Calculated properties

| Compound | Space group | Method | Theoretical minimum direct band gap [eV] |
|---|---|---|---|
| BiSeCl | Pnma | HSE06 hybrid DFT | 2.54 |
| K4P2O7 | P63/mmc | HSE06 hybrid DFT | 5.44 |